* α-cristobalite SiO2(101) with 4.9 single silanols per nm², band of the bend of OH bonded to Ge (the higher in wavenumber of 2 such; one mode per cell) at the reacting site after the step Ge-O-H* + Hf(NMe2)4 → Ge-O-Hf(NMe2)3* + HNMe2 (earlier: GeCl4 binds at O-H and loses Cl as HCl, then H2O replaces the grafted group's Cl with OH, releasing HCl (three times)), 1.6 nm² cell: rev-vdW-DF2 (remark: not checked against measurements; the product may have lower forms) out-of-plane IR intensity per cell 5.7 km/mol